Calculated properties

Calculations on a neutral S-site vacancy (VS) in β-sodium disulfide (32 atoms/cell) with HSEsol yield a theoretical width of the largest electronic gap close to EF of 2.494 eV and a theoretical occupied-unoccupied gap of 2.494 eV. Calculations on S-site Cl (ClS) in ordered MgSe0.75S0.25 [Pm-3m] (substituted fraction x = 1/4) with HSE06 (remark: doubtful) yield a net μ_spin per cell of 0.000 Bohr magnetons and a highest spin moment of any atom of 0.000 Bohr magnetons. Experiment gives undoped SiC (4H, P63mc) a band gap of 3.23 eV (300 K). Calculations on a neutral C antisite on the Si site (CSi) (site 2 of 2) in 4H-silicon carbide (-0.75% biaxial strain in the (0001) plane, 32-atom supercell) with HSE03 yield a theoretical width of the largest electronic gap close to EF of 2.145 eV and a theoretical occupied-unoccupied gap of 2.145 eV. As measured, SnS2 (P-3m1) has an electron affinity of 4.16 eV (single crystal, 300 K, slight surface contamination, possible band bending, XPS and IPES). With PBE+D3(BJ), we obtain for a sheet of 2H-SnS2 [P-3m1] (3 layers) an EA of 5.2 eV. With MACE-MPA-0 (machine-learned potential), we obtain for the (001) surface of Hf2ZrC3 [Immm] (9.8 Å film) a surface formation energy of 3.3 J/m2. With PBEsol, we obtain for a neutral Ni antisite on the Cd site (NiCd) in CdNi3O4 [Pm-3m] (32-atom simulation cell, with respect to the elemental phases) an E_f of -1.3 eV. With PBE, we obtain for the Ag2NiSn(1 0 0) surface [P4/nmm] (film thickness 4.2 Å) a surface formation energy of 1.0 J/m2. Calculations on KSbS2 [C2/c] with PBEsol yield a K–neighbour distance averaged over the 6 closest atoms of 3.180 Å. Calculations on Ga substituting for Si (site 2 of 2) in kyanite (Al2SiO5) [P-1] (1 in 4) with PBEsol yield a substitutional energy of 5.3 eV. With PBE, we obtain for a neutral O vacancy (site 2 of 2) in YSi2TaO8 [I-4m2] (36-atom cell, from the pure elements) an E_f of 5.2 eV. Calculations on Ru-site Ir (IrRu) in RuPt [P4/mmm] ((001)-oriented, in-plane biaxial strain of -1.6%, 1 of 16 sites doped) with PBEsol yield a unit-cell parameter a of 2.656 Å, a c-axis length of 3.939 Å, an average distance from the impurity site to the 12 nearest atoms of 2.711 Å and a relative change in volume per atom of 0.077 %. Calculations on Ba-site K (KBa) in Ba2H3NO6 [P-62m] (substituted fraction x = 1/4) with MS2 yield a net μ_spin per cell of 1 Bohr magnetons and a highest spin moment of any atom of 0.132 Bohr magnetons. Calculations on a (100)-cut slab of TiIrSi2 (slab thickness of about 8 Å, indexed in the ordered cell, Ir atoms nearest the surface replaced with Pt) with PBEsol yield a theoretical bandgap energy of 0.0 eV. Calculations on a neutral Mg vacancy (site 3 of 3) in Mg5ZnO6 [C2/m] (24-atom cell, from the pure elements) with MACE-MPA-0 (machine-learned potential) yield an E_f of 7.1 eV. Experiment gives Nb (Im-3m) a mean surface energy of 2.1 J/m² (high temperature, near melting point). Calculations on the bcc niobium metal(3 1 1) surface (film thickness 4.5 Å) with PET-OMAD-S (machine-learned potential) yield a surface formation energy of 2.5 J/m2. With PBE, we obtain for Y2ScIn2N5 [Immm] an Y–neighbour distance averaged over the 6 closest atoms of 2.398 Å.